First-principles data

| compound | symmetry | functional | total energy with respect to the diamond structure [meV/atom] |
|---|---|---|---|
| beta-tin | I4₁/amd, tetragonal | RPA@r2SCAN | 72.24 |